First-principles data

- trigonal CeNa2N2 [P-3m1]: r2SCAN + spin-orbit coupling r²SCAN bandgap including SOC 1.48 eV
- tetragonal Zr12HfMg3 [P4/mmm]: DFT (r2SCAN) 5d orbital population per Hf atom (occupied states) 3.0, Hf 5d-band center vs. EF (occupied states) -1.50 eV, 4d orbital population per Zr atom (occupied states) 3.2, Zr 4d-band center vs. EF (occupied states) -1.27 eV
- Cs2KCl3 [P-3m1]: hybrid DFT (HSE06) calculated Eg (direct) 6.29 eV, calculated Eg^SOC 6.26 eV
- monoclinic Hg7P6Br4 [P21/c]: DFT (r2SCAN) elastic stiffness C11 50.6 GPa, elastic stiffness C12 27.1 GPa, elastic stiffness C13 23.6 GPa, elastic stiffness C22 54.7 GPa, elastic stiffness C23 24.8 GPa, elastic stiffness C33 59.4 GPa
- LaMg2Au2Ge2 [R-3m]: DFT (r2SCAN) (remark: metallic, and in good metals electrons carry most of the heat) B/G 2.13, longitudinal sound velocity 4.01 km/s, speed of sound (transverse waves) 2.15 km/s, average elastic wave velocity vm 2.40 km/s, θ_Debye 262 K, lower limit of lattice thermal conductivity 0.62 W m-1 K-1
- monoclinic La6P2SBr3 [C2/m]: r2SCAN+rVV10 nearest-neighbour La–P distance 2.87 Å, nearest-neighbour La–S distance 2.87 Å, nearest-neighbour La–Br distance 3.21 Å
- tetragonal In3HgBa [I4mm]: DFT (r2SCAN) absorptive part of the interband relative permittivity at 3 eV 13, absorptive part of the interband relative permittivity at 5 eV 4.0
- tetragonal InPdTi2 [P4/mmm]: DFT (r2SCAN) CIELAB lightness 76, a* (CIELAB colour) 3, b* (CIELAB color) -1, CIE 1976 a,b chroma 3
- Cu2HfTeSeS [C2/m]: r2SCAN shifted to the HSE06 gap calculated excess of the optical onset over the energy gap 0.29 eV, energy at which direct absorption first reaches 10 per micrometre 1.96 eV, direct absorption coefficient at 589 nm 14 per μm, ideal solar conversion efficiency of a 0.5 micron thick PV cell without phonon-assisted absorption 20.2 %
- monoclinic K2Cu3ZnP3O12F [P21/m]: r2SCAN+U Néel point 7.5 K, magnetic transition temperature (MFA) 33 K, TCW -30 K, spin wave (SW) bandwidth WSW 18 meV, maximum magnon propagation speed 5.3 km/s
- monoclinic AgCuSr3 [C2/m]: DFT (r2SCAN) shear modulus 10.2 GPa, E-modulus 25.9 GPa, Poisson's ratio (μ) 0.27, ρ_calc 3.98 g/cm^3, bulk modulus 17.4 GPa, universal anisotropy 0.70
- Cr4Mn2Zn3C3 [C2/c]: DFT (r2SCAN) 3d orbital population per Cr atom (occupied states) 5.1, Cr 3d-band center vs. EF (occupied states) -2.31 eV, 3d orbital population per Mn atom (occupied states) 5.6, Mn 3d-band center vs. EF (occupied states) -2.77 eV, 3d orbital population per Zn atom (occupied states) 10, Zn 3d-band center vs. EF (occupied states) -7.06 eV